When As2SeTe2 (R3m) is calculated with PET-OMat-S+D3(BJ) (machine-learned potential) (remark: without LO-TO splitting), the highest zone-center phonon frequency is 226 cm⁻¹.